Simulation summary

crystal & symmetry & system & functional & N↑ − N↓ summed over all Al atoms [electrons] & N↑ − N↓ summed over all Hf atoms [electrons] & N↑ − N↓ summed over all N atoms [electrons] \\
\hline
wurtzite AlN & P63mc & Hf on Al's site next to Hf on Al's site, charge +1, spin 1/2, about Cs symmetry & PBEsol on HSE06 geometries & 0.17 & 0.51 & 0.32 \\